Computed values

According to PBEsol, a neutral gallium-on-zinc antisite in trigonal SrYZn2Ga2 intermetallic (P-3m1, trigonal) (24-atom supercell) has a density of states within about 0.4 eV of the Fermi level of 0.390 states/eV per atom.